Relaxed structures from a DFT study of the reaction S-S + CH3OH → S-OCH3 + H-S of one molecule with one S-S bond in amorphous GeS2

They can include metastable forms, forms that only their symmetry keeps from distorting, and reference structures, such as a clean host or a free molecule. Many lattices were held, and may come from another functional. Learned potentials proposed many of the starting structures, and made any amorphous part.

A cell of the film after the reaction (1 C, 34 Ge, 4 H, 1 O and 68 S atoms), relaxed in r2SCAN+rVV10:
108
Lattice="13.929 0.1517 0.3745 0.147 13.489 0.2666 0.3714 0.2651 14.7419" pbc="T T T"
S 8.123 0.541 0.346
Ge 8.808 6.568 0.426
Ge 6.144 1.356 0.687
S 11.817 2.374 0.905
S 1.488 11.088 0.854
S 3 3.008 0.969
S 4.756 5.967 1.638
S 9.898 8.135 1.613
Ge 2.749 6.927 1.717
S 13.23 8.659 2.022
S 8.482 5.151 2.128
Ge 0.969 9.697 2.499
S 0.831 1.094 2.622
S 11.966 5.332 2.628
S 1.358 5.423 2.574
Ge 12.566 1.329 2.73
S 11.727 12.829 2.727
S 5.654 1.863 2.819
H 7.631 8.922 2.776
S 6.306 9.197 2.792
Ge 10.082 6.431 3.058
S 2.837 8.636 3.142
Ge 13.482 6.811 3.23
H 6.659 3.936 4.156
S 10.761 9.981 4.228
S 7.812 12.461 4.182
S 0.466 10.881 4.334
S 4.503 11.807 4.274
H 8.432 3.781 4.355
Ge 6.464 10.694 4.409
Ge 5.883 13.561 4.372
S 6.778 6.634 4.515
Ge 12.253 11.596 4.497
S 2.807 3.194 4.647
Ge 1.032 1.886 4.697
S 11.683 2.082 4.673
C 7.492 4.053 4.848
O 7.6 5.409 5.328
S 9.939 6.818 5.26
S 13.547 7.476 5.352
S 13.142 3.291 5.459
Ge 11.523 8.344 5.51
H 7.338 3.408 5.717
S 5.472 1.139 6.066
S 1.68 13.566 6.166
S 5.055 4.736 6.403
Ge 6.195 7.816 6.365
S 7.125 9.852 6.355
S 11.718 12.623 6.428
Ge 3.048 3.899 6.749
S 4.034 8.412 6.745
Ge 3.472 0.599 6.899
S 1.596 5.541 7.1
S 11.455 8.798 7.688
S 9.416 3.993 7.884
Ge 11.651 10.988 7.94
S 3.96 12.039 7.957
S 7.272 6.905 8.103
Ge 2.985 7.008 8.098
S 2.96 2.291 8.288
Ge 5.875 5.208 8.407
S 8.243 0.576 9.049
S 13.702 11.07 9.016
S 1.429 8.198 9.205
S 11.868 0.948 9.264
S 12.573 4.588 9.266
Ge 8.361 2.755 9.419
S 10.086 11.168 9.473
S 4.203 5.967 9.634
S 6.262 3.436 9.688
Ge 10.422 4.744 9.734
Ge 13.661 13.082 9.729
Ge 3.03 11.951 9.952
S 9.763 6.791 10.307
S 1.62 4.717 10.412
Ge 10.193 13.228 10.358
S 1.466 13.572 10.443
Ge 2.524 9.62 10.529
S 4.559 8.856 10.85
S 9.626 3.224 11.181
Ge 13.408 4.788 11.331
S 7.507 10.261 11.479
S 4.553 12.559 11.483
Ge 5.368 10.545 12.042
S 3.551 2.342 12.092
S 13.058 6.859 12.083
Ge 10.851 7.036 12.243
S 12.756 2.851 12.274
Ge 2.561 4.316 12.372
S 1.349 10.135 12.375
S 10.413 13.197 12.502
S 10.653 9.162 12.832
S 4.25 5.671 12.87
Ge 8.505 9.57 13.377
Ge 8.119 13.041 13.369
S 10.326 5.531 13.797
S 0.971 4.601 13.933
S 1.204 0.802 14.133
S 7.447 7.716 14.102
Ge 2.706 9.873 14.141
Ge 3.298 1.657 14.181
Ge 13.882 2.792 14.203
S 4.917 10.251 14.198
S 6.728 3.624 14.414
S 2.256 7.745 14.493
Ge 4.821 4.673 14.793
S 8.532 11.192 14.81
S 5.053 13.695 14.92

A cell of the film after the reaction (1 C, 34 Ge, 4 H, 1 O and 68 S atoms), relaxed in r2SCAN+rVV10:
108
Lattice="13.7177 0.3392 -0.3942 0.3244 13.7285 0.0822 -0.3886 0.0841 14.7193" pbc="T T T"
S 9.939 8.012 0.084
S 12.686 9.972 0.053
S 12.945 2.468 0.235
S 2.096 10.59 0.2
Ge 4.831 7.332 0.43
S 2.775 6.414 0.652
S 6.742 6.256 0.79
S 10.172 4.411 0.967
Ge 8.588 13.092 1.095
Ge 8.509 2.99 1.298
S 12.873 6.541 1.309
Ge 11.767 8.488 1.354
S 9.42 11.117 1.428
S 2.408 0.233 1.453
S 9.804 0.989 1.541
S 4.326 3.287 1.525
S 5.062 9.104 1.759
S 6.666 13.795 1.987
S 13.131 12.928 2.188
Ge 0.358 0.941 2.338
Ge 3.221 5.037 2.325
S 11.012 3.901 2.757
S 7.469 3.597 3.162
H 2.579 10.21 3.243
S 1.425 4.236 3.412
S 9.112 6.815 3.358
Ge 11.55 13.746 3.397
S 11.651 9.252 3.452
S 4.699 5.956 3.704
Ge 0.193 6.074 3.673
H 3.764 11.472 3.716
Ge 9.257 4.691 3.962
C 2.86 10.933 4.011
S 1.402 7.893 4.114
H 2.044 11.638 4.184
Ge 6.732 13.87 4.216
S 4.58 1.369 4.38
S 10.426 12.116 4.407
S 11.853 1.708 4.634
Ge 10.872 7.485 4.562
S 6.237 11.82 4.909
S 12.529 6.04 5.012
Ge 3.343 7.222 4.971
S 8.062 1.116 5.28
S 4.324 9.206 5.349
O 3.062 10.273 5.29
S 9.47 4.464 6.167
Ge 9.524 13.113 6.189
S 6.59 7.02 6.344
S 0.249 12.124 6.298
Ge 12.451 0.498 6.422
Ge 4.687 1.872 6.537
S 9.998 8.143 6.513
S 2.534 2.343 6.791
S 6.097 3.613 6.752
S 3.078 6.041 6.884
Ge 8.649 6.408 6.976
Ge 6.389 12.123 7.122
Ge 5.193 5.552 7.37
S 8.527 11.666 7.532
S 10.964 13.811 7.69
S 13.367 1.818 7.949
H 6.11 9.634 7.937
S 5.571 0.387 7.961
Ge 0.995 11.566 8.33
S 1.547 9.415 8.39
S 5.327 10.645 8.366
Ge 1.841 1.125 8.516
S 2.811 12.749 8.824
S 13.335 4.941 9.043
S 10.241 3.191 9.209
S 8.869 6.364 9.194
S 12.056 8.394 9.427
S 5.183 5.884 9.583
S 13.152 11.912 9.552
Ge 0.059 9.447 10.072
S 2.625 2.337 10.177
Ge 7.217 5.231 10.242
S 7.004 3.007 10.428
Ge 11.95 3.887 10.443
Ge 12.998 6.642 10.435
S 9.26 13.731 10.579
Ge 9.064 2.216 10.814
S 12.835 2.002 11.239
S 1.294 6.962 11.575
S 11.612 5.596 11.857
S 0.909 8.926 12.064
Ge 2.2 1.541 12.232
S 7.752 6.111 12.243
S 9.455 10.657 12.307
Ge 9.657 12.868 12.6
S 1.539 13.302 12.584
S 9.772 2.807 12.837
S 4.398 5.015 12.785
Ge 11.154 8.971 13.047
S 4.215 1.488 13.213
Ge 11.691 1.686 13.157
S 4.255 8.486 13.206
S 1.403 3.328 13.337
S 11.657 13.204 13.462
Ge 6.396 5.082 13.684
S 7.778 13.493 13.66
Ge 3.486 3.408 14.067
S 4.648 12.129 14.12
S 6.819 2.935 14.236
Ge 8.064 10.028 14.341
Ge 2.501 12.728 14.534
Ge 3.853 10.156 14.64

A cell of the film with the gas or its products, at a minimum along the reaction's path (1 C, 34 Ge, 4 H, 1 O and 68 S atoms), relaxed in r2SCAN+rVV10:
108
Lattice="14.9965 0.2922 0.1177 0.3114 13.8391 -0.1146 0.1406 -0.1104 13.7035" pbc="T T T"
S 11.942 0.333 0.236
S 3.367 3.683 0.434
Ge 11.716 5.221 0.394
Ge 1.808 1.624 0.548
S 12.566 10.404 0.527
S 6.286 5.571 0.611
S 1.572 9.941 0.667
S 8.553 1.949 0.908
S 9.688 5.516 1.201
S 3.337 13.873 1.166
S 5.186 9.098 1.436
Ge 12.37 12.395 1.436
Ge 14.975 4.791 1.529
Ge 10.368 0.912 1.707
S 0.124 2.299 1.806
Ge 4.874 4.509 1.964
Ge 9.316 3.592 2.224
S 12.992 5.423 2.234
Ge 6.097 7.205 2.171
S 6.323 12.588 2.338
S 14.335 12.623 2.499
S 8.49 9.539 2.562
S 10.478 12.743 2.572
S 1.458 5.576 2.687
Ge 6.432 10.413 2.761
S 5.095 2.491 2.889
S 14.229 8.806 2.898
S 11.058 2.524 3.09
S 7.952 7.718 3.341
S 4.655 6.095 3.496
S 8.02 4.445 3.816
Ge 14.265 10.849 3.853
Ge 0.3 6.982 4
Ge 6.71 2.765 4.408
S 7.891 0.884 4.526
Ge 6.613 13.157 4.51
S 5.758 10.218 4.868
S 1.032 11.076 4.943
S 12.319 11.1 4.886
S 12.081 7.293 5.187
S 1.993 7.61 5.299
S 13.809 6.312 5.549
S 7.34 11.335 5.577
S 4.744 13.794 5.584
H 5.9 7.469 6.074
S 1.35 1.233 6.185
Ge 12.35 9.306 6.191
H 7.487 8.243 6.287
Ge 1.046 9.337 6.32
S 5.976 3.46 6.398
S 12.916 2.452 6.573
S 9.552 3.061 6.555
C 6.575 7.919 6.807
S 2.731 4.48 7.197
S 10.399 9.823 7.153
O 5.885 9.02 7.393
H 6.836 7.156 7.549
Ge 7.636 2.636 7.638
S 9.612 6.254 7.641
S 14.124 9.265 7.567
Ge 14.592 1.473 7.702
S 2.585 10.108 7.689
Ge 5.162 0.046 7.837
Ge 11.14 2.256 7.88
Ge 2.25 2.404 7.863
H 6.486 9.455 8.02
S 14.433 13.183 8.04
S 7.343 0.476 8.088
S 10.533 0.231 8.505
Ge 10.017 8.223 8.618
S 5.424 11.953 8.87
S 3.933 1.482 9.017
S 4.507 7.077 8.967
Ge 2.901 5.565 9.141
S 0.475 2.399 9.221
Ge 2.844 8.525 9.237
S 1.198 6.998 9.427
Ge 9.429 4.986 9.46
Ge 12.707 13.441 9.484
S 7.602 3.717 9.587
S 11.362 3.783 9.59
S 8.08 8.688 9.589
S 11.772 7.978 9.95
Ge 14.827 11.168 10.343
S 12.419 11.43 10.269
S 8.747 12.259 10.644
S 13.023 1.297 10.843
S 3.175 4.062 10.764
Ge 6.485 12.418 10.846
S 3.068 9.929 10.964
Ge 8.349 10.156 11.254
S 9.206 5.797 11.525
Ge 10.984 2.24 11.582
Ge 10.648 7.491 11.791
S 6.263 10.443 11.941
S 14.861 8.92 11.959
S 5.458 0.305 12.066
S 1.881 1.246 12.131
S 15.083 12.5 12.34
Ge 2.039 8.701 12.494
Ge 3.601 13.159 12.492
Ge 2.544 5.047 12.668
S 9.653 9.229 12.789
S 0.362 4.896 12.926
S 3.495 7.032 12.866
S 12.524 3.375 12.981
S 12.296 7.094 13.193
Ge 14.778 10.664 13.453

A cell of the film with the gas or its products, at a minimum along the reaction's path (1 C, 34 Ge, 4 H, 1 O and 68 S atoms), relaxed in r2SCAN+rVV10:
108
Lattice="14.9965 0.2922 0.1177 0.3114 13.8391 -0.1146 0.1406 -0.1104 13.7035" pbc="T T T"
S 11.951 0.389 0.217
S 3.341 3.727 0.419
Ge 11.69 5.304 0.366
Ge 1.752 1.72 0.531
S 12.539 10.473 0.52
S 1.53 10.082 0.69
S 6.171 5.721 0.785
S 8.571 1.994 0.89
S 9.65 5.575 1.154
S 2.914 0.096 1.28
Ge 12.365 12.462 1.434
Ge 14.952 4.906 1.494
Ge 10.391 0.98 1.696
S 15.067 2.709 1.899
Ge 4.846 4.414 2.001
Ge 9.327 3.65 2.189
S 12.972 5.551 2.197
S 4.885 8.981 2.287
S 14.339 12.699 2.479
S 1.456 5.676 2.64
Ge 5.974 7.07 2.605
S 10.491 12.824 2.581
S 5.249 2.333 2.696
S 8.353 9.408 2.658
S 6.057 12.338 2.758
S 14.223 8.891 2.892
S 11.088 2.609 3.055
Ge 6.394 10.231 3.357
S 7.984 7.579 3.51
S 8.029 4.424 3.811
S 4.612 5.711 3.771
Ge 14.279 10.934 3.843
Ge 0.31 7.069 3.975
Ge 6.729 2.71 4.322
S 7.922 0.857 4.512
Ge 6.653 13.164 4.75
S 1.051 11.162 4.931
S 12.346 11.184 4.892
S 12.104 7.365 5.187
S 2.011 7.7 5.266
S 13.837 6.385 5.53
S 6.334 10.121 5.601
H 7.085 6.306 5.761
S 4.759 13.758 5.772
O 5.349 7.374 5.883
S 7.754 11.588 5.851
S 1.409 1.438 6.248
Ge 12.376 9.38 6.185
S 5.922 3.374 6.293
Ge 1.062 9.418 6.301
S 9.528 3.13 6.535
C 6.545 6.899 6.499
S 12.929 2.603 6.6
H 4.747 7.657 6.593
H 7.179 7.736 6.81
S 10.424 9.912 7.121
S 2.899 4.637 7.26
H 6.335 6.258 7.361
Ge 7.6 2.697 7.601
S 9.622 6.356 7.606
S 14.155 9.341 7.562
Ge 14.626 1.671 7.742
S 2.619 10.206 7.665
Ge 11.124 2.347 7.868
Ge 2.31 2.578 7.947
Ge 5.167 0.139 7.998
S 14.521 13.359 8.064
S 7.356 0.572 8.195
S 10.564 0.293 8.436
Ge 9.955 8.336 8.588
S 5.391 12.038 8.984
S 3.951 1.621 9.139
S 4.571 7.356 9.101
S 0.491 2.638 9.246
Ge 3.011 5.751 9.178
Ge 2.812 8.719 9.308
Ge 9.362 5.087 9.412
S 1.25 7.113 9.442
S 7.984 8.864 9.444
Ge 12.731 13.55 9.443
S 7.479 3.903 9.479
S 11.275 3.857 9.594
S 11.702 8.111 9.934
S 12.429 11.532 10.205
Ge 14.82 11.267 10.335
S 8.698 12.322 10.736
S 13.004 1.415 10.812
S 3.296 4.263 10.806
S 3.005 10.109 11.024
Ge 6.447 12.468 10.965
Ge 8.28 10.187 11.228
S 9.118 5.905 11.47
Ge 10.959 2.305 11.592
Ge 10.592 7.561 11.76
S 14.857 9 11.972
S 6.221 10.46 11.997
S 1.842 1.353 12.111
S 5.423 0.357 12.18
S 15.039 12.595 12.329
Ge 2.021 8.817 12.543
Ge 3.531 13.248 12.496
Ge 2.57 5.189 12.71
S 9.584 9.271 12.768
S 0.381 4.995 12.888
S 12.513 3.455 12.964
S 3.496 7.182 12.979
S 12.266 7.157 13.129
Ge 14.741 10.758 13.446

A cell of the film with the gas or its products, at a minimum along the reaction's path (1 C, 34 Ge, 4 H, 1 O and 68 S atoms), relaxed in r2SCAN+rVV10:
108
Lattice="14.9965 0.2922 0.1177 0.3114 13.8391 -0.1146 0.1406 -0.1104 13.7035" pbc="T T T"
S 11.947 0.318 0.224
S 3.324 3.674 0.41
Ge 11.714 5.239 0.356
Ge 1.743 1.649 0.542
S 12.573 10.414 0.54
S 6.249 5.572 0.647
S 1.559 10.028 0.692
S 8.562 1.906 0.897
S 9.655 5.479 1.087
S 3.237 13.875 1.171
Ge 14.954 4.849 1.516
Ge 12.391 12.403 1.455
Ge 10.389 0.906 1.704
S 15.06 2.645 1.907
Ge 4.875 4.377 1.922
S 5.144 8.982 2.034
Ge 9.326 3.58 2.167
S 12.967 5.491 2.206
Ge 6.109 7.03 2.386
S 14.371 12.651 2.489
S 10.521 12.76 2.616
S 5.197 2.32 2.716
S 1.459 5.605 2.663
S 8.507 9.365 2.785
S 14.256 8.844 2.915
S 6.156 12.186 2.875
S 11.084 2.551 3.047
S 8.108 7.448 3.39
Ge 6.488 10.065 3.485
S 4.626 5.808 3.57
S 8.023 4.395 3.773
Ge 14.333 10.889 3.862
Ge 0.342 7.023 4.001
Ge 6.712 2.696 4.304
S 7.917 0.866 4.513
Ge 6.74 13.092 4.815
S 1.117 11.111 4.934
S 12.407 11.15 4.921
S 12.136 7.332 5.228
S 2.068 7.644 5.254
S 13.865 6.338 5.55
H 6.767 6.636 5.487
O 5.232 8.07 5.571
S 6.095 9.501 5.636
S 8.067 11.64 5.835
S 4.834 13.643 5.821
S 1.404 1.389 6.24
C 5.985 6.987 6.167
Ge 12.441 9.346 6.214
S 5.916 3.363 6.282
Ge 1.141 9.363 6.305
H 5.261 6.194 6.356
S 9.529 3.12 6.527
S 12.923 2.572 6.591
H 7.465 11.725 7.044
H 6.439 7.308 7.106
S 10.504 9.91 7.162
S 2.884 4.584 7.27
Ge 7.601 2.71 7.593
S 9.495 6.38 7.581
S 14.231 9.296 7.572
Ge 14.614 1.622 7.729
S 2.688 10.152 7.678
Ge 11.119 2.327 7.864
Ge 2.287 2.531 7.945
Ge 5.181 0.133 8.048
S 14.504 13.314 8.046
S 7.355 0.606 8.253
S 10.556 0.269 8.424
Ge 9.962 8.321 8.584
S 5.499 12.004 8.988
S 3.89 1.545 9.173
S 0.469 2.587 9.241
Ge 3.03 5.695 9.197
S 4.621 7.253 9.184
Ge 2.888 8.649 9.307
Ge 9.341 5.092 9.39
S 1.286 7.08 9.43
S 8.01 8.908 9.447
Ge 12.72 13.508 9.431
S 7.462 3.909 9.468
S 11.261 3.863 9.571
S 11.714 8.018 9.909
S 12.442 11.492 10.208
Ge 14.842 11.234 10.343
S 12.988 1.377 10.798
S 3.259 4.186 10.812
S 8.749 12.329 10.795
S 3.054 10.052 11.025
Ge 6.496 12.454 11.003
Ge 8.329 10.184 11.26
S 9.102 5.901 11.451
Ge 10.959 2.294 11.582
Ge 10.615 7.516 11.754
S 14.883 8.969 11.964
S 6.272 10.455 12.039
S 1.83 1.284 12.123
S 5.416 0.344 12.172
S 15.053 12.554 12.347
Ge 2.05 8.774 12.538
Ge 3.538 13.193 12.502
Ge 2.56 5.138 12.709
S 9.636 9.238 12.776
S 12.542 3.397 12.949
S 0.372 4.957 12.912
S 3.505 7.12 12.982
S 12.284 7.099 13.124
Ge 14.77 10.711 13.457

A cell of the film after the reaction (1 C, 34 Ge, 4 H, 1 O and 68 S atoms), relaxed in r2SCAN+rVV10:
108
Lattice="14.9965 0.2922 0.1177 0.3114 13.8391 -0.1146 0.1406 -0.1104 13.7035" pbc="T T T"
S 11.965 0.26 0.201
S 3.365 3.58 0.371
Ge 11.722 5.164 0.378
Ge 1.797 1.56 0.491
S 12.585 10.332 0.475
S 6.332 5.354 0.609
S 1.58 9.872 0.64
S 8.576 1.866 0.865
S 3.299 13.78 1.09
S 9.696 5.442 1.189
S 5.434 8.882 1.376
Ge 12.389 12.318 1.396
Ge 14.992 4.731 1.479
Ge 10.39 0.834 1.675
S 0.121 2.24 1.758
Ge 4.861 4.342 1.937
Ge 9.321 3.507 2.192
S 13.017 5.371 2.202
Ge 6.182 6.97 2.189
S 14.351 12.542 2.468
S 10.503 12.664 2.539
S 1.479 5.515 2.63
S 6.22 12.272 2.638
S 5.078 2.316 2.845
S 14.235 8.73 2.876
S 8.436 9.353 3.028
S 11.072 2.45 3.058
Ge 6.322 10.101 3.051
S 4.659 5.915 3.473
S 7.989 7.395 3.467
S 8.007 4.317 3.79
Ge 14.285 10.773 3.827
Ge 0.331 6.913 3.964
Ge 6.685 2.638 4.358
S 7.914 0.804 4.472
Ge 6.781 12.971 4.704
S 5.077 9.934 4.904
S 1.054 11.009 4.917
S 12.347 11.01 4.876
S 12.125 7.202 5.216
S 2.042 7.543 5.237
O 5.346 8.398 5.444
S 13.868 6.233 5.535
S 4.863 13.582 5.69
H 7.383 8.585 5.899
S 7.999 11.543 5.864
H 8.973 12.457 6.056
S 1.364 1.227 6.162
Ge 12.407 9.224 6.197
S 5.943 3.352 6.34
Ge 1.102 9.26 6.279
C 6.443 8.3 6.382
S 9.529 3.046 6.541
S 12.908 2.463 6.563
H 6.477 7.252 6.681
S 2.818 4.434 7.166
H 6.254 8.947 7.244
S 10.471 9.792 7.158
Ge 7.612 2.624 7.625
S 9.468 6.298 7.635
S 14.197 9.189 7.555
S 2.657 10.042 7.646
Ge 14.598 1.484 7.675
Ge 5.516 13.822 7.819
Ge 11.125 2.255 7.865
Ge 2.276 2.371 7.852
S 14.457 13.187 8.009
S 7.364 0.497 8.198
S 10.541 0.211 8.467
Ge 9.955 8.238 8.634
S 5.492 11.894 8.944
S 4.607 7.079 8.97
S 3.899 1.401 9.053
Ge 3.006 5.534 9.092
S 0.483 2.425 9.183
Ge 2.898 8.493 9.233
Ge 9.36 4.998 9.438
S 1.286 6.94 9.387
Ge 12.72 13.423 9.441
S 7.522 3.755 9.545
S 8.015 8.788 9.539
S 11.305 3.797 9.566
S 11.708 7.956 9.959
S 12.447 11.404 10.216
Ge 14.851 11.133 10.3
S 3.26 4.036 10.721
S 13.011 1.293 10.796
S 8.779 12.251 10.75
Ge 6.518 12.411 10.92
S 3.099 9.887 10.958
Ge 8.335 10.134 11.298
S 9.139 5.788 11.511
Ge 10.973 2.22 11.558
Ge 10.607 7.45 11.806
S 14.892 8.857 11.907
S 6.275 10.46 12.04
S 5.451 0.323 12.066
S 1.859 1.214 12.069
S 15.106 12.443 12.309
Ge 3.595 13.136 12.406
Ge 2.064 8.635 12.471
Ge 2.57 4.988 12.625
S 9.609 9.163 12.836
S 0.384 4.831 12.869
S 3.521 6.969 12.856
S 12.528 3.321 12.96
S 12.29 7.031 13.161
Ge 14.796 10.598 13.408

A cell of the film with the gas or its products, at a minimum along the reaction's path (1 C, 34 Ge, 4 H, 1 O and 68 S atoms), relaxed in r2SCAN+rVV10:
108
Lattice="14.9965 0.2922 0.1177 0.3114 13.8391 -0.1146 0.1406 -0.1104 13.7035" pbc="T T T"
S 11.982 0.294 0.217
Ge 11.597 5.302 0.298
S 3.294 3.658 0.411
Ge 1.656 1.687 0.513
S 12.619 10.394 0.516
S 1.575 10.095 0.617
S 8.574 1.84 0.888
S 6.073 5.697 0.868
S 9.55 5.499 1.115
S 3.096 13.876 1.136
O 10.256 8.463 1.275
H 9.36 8.821 1.385
Ge 12.428 12.377 1.446
Ge 14.892 4.89 1.457
Ge 10.425 0.884 1.697
S 14.983 2.694 1.882
Ge 4.764 4.317 2.03
Ge 9.308 3.546 2.135
S 12.914 5.574 2.119
S 4.585 8.868 2.28
H 11.893 8.035 2.387
S 14.411 12.65 2.475
S 1.449 5.606 2.598
C 10.859 8.328 2.556
S 10.567 12.739 2.619
S 5.199 2.24 2.682
Ge 5.753 7.01 2.677
S 5.762 12.281 2.824
S 14.404 8.852 2.912
S 11.078 2.549 3.036
H 10.858 9.275 3.114
S 7.96 9.423 3.116
H 10.365 7.55 3.153
Ge 5.901 10.186 3.496
S 7.989 4.298 3.759
S 4.477 5.583 3.833
S 7.593 7.538 3.847
Ge 14.399 10.9 3.853
Ge 0.437 7.018 4.015
Ge 6.686 2.603 4.313
S 7.78 0.678 4.533
Ge 6.425 13.085 4.814
S 1.163 11.128 4.947
S 12.465 11.112 4.899
S 12.246 7.224 5.313
S 2.13 7.663 5.317
S 14.029 6.323 5.614
S 5.678 10.151 5.731
S 4.576 13.801 5.821
S 7.292 11.399 6.001
S 5.875 3.373 6.248
Ge 12.457 9.299 6.188
S 1.298 1.427 6.252
Ge 1.136 9.385 6.324
S 9.425 3.051 6.512
S 12.828 2.611 6.611
S 10.403 9.815 6.902
S 2.823 4.574 7.231
S 9.226 6.338 7.486
Ge 7.502 2.648 7.588
S 14.223 9.317 7.584
Ge 14.522 1.677 7.748
S 2.61 10.216 7.734
Ge 11.025 2.351 7.881
Ge 5.031 0.122 8.035
Ge 2.207 2.552 7.955
S 14.43 13.361 8.057
S 7.23 0.521 8.158
S 10.473 0.291 8.445
Ge 9.822 8.297 8.396
S 4.641 7.256 8.892
Ge 3.061 5.696 9.134
S 5.253 12.043 9.055
S 3.829 1.6 9.176
S 7.906 9.004 9.249
S 0.389 2.642 9.251
Ge 9.185 5.105 9.343
Ge 2.927 8.641 9.273
Ge 12.643 13.534 9.44
S 7.386 3.805 9.491
S 1.332 7.075 9.465
S 11.145 3.931 9.554
S 11.6 7.927 9.663
S 12.405 11.496 10.177
Ge 14.812 11.286 10.273
S 8.628 12.443 10.635
S 12.884 1.417 10.802
S 3.326 4.223 10.792
S 3.119 10.011 11.011
Ge 8.307 10.276 11.04
Ge 6.394 12.499 10.984
S 8.92 6.036 11.355
Ge 10.839 2.324 11.56
Ge 10.548 7.555 11.578
S 14.889 8.984 11.919
S 6.307 10.471 11.987
S 1.772 1.364 12.089
S 5.352 0.362 12.224
S 15.032 12.595 12.28
Ge 2.046 8.773 12.5
S 9.775 9.447 12.462
Ge 3.448 13.24 12.453
Ge 2.543 5.133 12.679
S 0.35 4.946 12.849
S 12.295 6.974 12.788
S 12.372 3.348 13.039
S 3.474 7.112 12.996
Ge 14.778 10.744 13.386

A cell of the film with the gas or its products, at a minimum along the reaction's path (1 C, 34 Ge, 4 H, 1 O and 68 S atoms), relaxed in r2SCAN+rVV10:
108
Lattice="14.9965 0.2922 0.1177 0.3114 13.8391 -0.1146 0.1406 -0.1104 13.7035" pbc="T T T"
S 11.974 0.289 0.228
Ge 11.589 5.245 0.297
S 3.223 3.625 0.409
Ge 1.602 1.672 0.488
S 12.594 10.414 0.499
S 1.513 10.014 0.611
S 5.978 5.652 0.784
S 8.556 1.812 0.876
S 9.514 5.439 1.036
S 3.032 13.857 1.122
Ge 14.86 4.901 1.445
H 10.244 8.644 1.534
Ge 12.429 12.376 1.471
Ge 10.412 0.87 1.7
S 14.941 2.703 1.863
Ge 4.723 4.271 2
Ge 9.265 3.522 2.125
S 12.874 5.549 2.129
H 11.814 8.102 2.155
S 4.429 8.833 2.273
C 10.808 8.399 2.442
S 14.414 12.668 2.481
S 1.383 5.669 2.575
Ge 5.652 6.99 2.574
S 7.835 9.367 2.599
S 10.565 12.735 2.635
S 5.171 2.199 2.654
S 5.687 12.29 2.756
H 10.325 7.556 2.947
S 11.053 2.56 3.018
S 14.291 8.931 2.983
O 10.947 9.527 3.302
Ge 5.881 10.165 3.323
S 7.591 7.552 3.54
H 10.058 9.86 3.511
S 7.936 4.291 3.725
S 4.454 5.549 3.793
Ge 14.4 10.973 3.925
Ge 0.347 7.05 4.016
Ge 6.662 2.57 4.28
S 7.771 0.653 4.484
Ge 6.433 13.032 4.744
S 1.263 11.098 4.915
S 12.614 11.374 5.152
S 12.18 7.392 5.257
S 2.075 7.613 5.306
S 13.891 6.379 5.59
S 5.825 10.039 5.563
S 7.413 11.326 5.804
S 4.602 13.694 5.819
S 1.325 1.403 6.215
S 5.865 3.312 6.228
Ge 12.466 9.428 6.206
Ge 1.158 9.375 6.318
S 9.437 3.037 6.462
S 12.848 2.569 6.554
S 10.444 9.923 7.031
S 2.868 4.543 7.225
Ge 7.523 2.615 7.549
S 9.315 6.386 7.487
S 14.257 9.293 7.588
Ge 14.544 1.651 7.706
S 2.693 10.164 7.692
Ge 11.041 2.314 7.819
Ge 2.231 2.519 7.925
Ge 5.069 0.072 8.025
S 14.466 13.34 8.034
S 7.264 0.492 8.146
S 10.498 0.254 8.395
Ge 9.881 8.334 8.454
S 4.669 7.211 8.931
S 5.34 11.991 9.043
Ge 3.073 5.662 9.134
S 3.828 1.532 9.157
S 0.403 2.626 9.206
Ge 9.227 5.087 9.297
Ge 2.954 8.611 9.26
S 7.4 3.819 9.423
S 1.347 7.052 9.427
S 7.954 8.962 9.351
Ge 12.668 13.508 9.401
S 11.165 3.88 9.502
S 11.643 7.953 9.747
Ge 14.838 11.265 10.249
S 12.43 11.477 10.153
S 8.654 12.397 10.748
S 12.901 1.39 10.77
S 3.291 4.172 10.783
S 3.101 9.988 11
Ge 6.402 12.471 11.013
Ge 8.297 10.236 11.159
S 8.976 5.939 11.346
Ge 10.857 2.295 11.523
Ge 10.542 7.51 11.609
S 14.852 8.981 11.862
S 6.271 10.448 12.031
S 1.731 1.335 12.064
S 5.323 0.337 12.22
S 15.044 12.576 12.269
Ge 3.405 13.211 12.444
Ge 2.009 8.741 12.47
S 9.689 9.307 12.611
Ge 2.508 5.103 12.659
S 0.312 4.954 12.832
S 3.449 7.082 12.933
S 12.412 3.365 12.95
S 12.214 7.042 12.963
Ge 14.747 10.724 13.355
